Formula & Space group & Functional & Theoretical energy band gap [eV] \\
\hline
monoclinic MoZrW₂C₄ & P2/m & optB88-vdW & 0.00 \\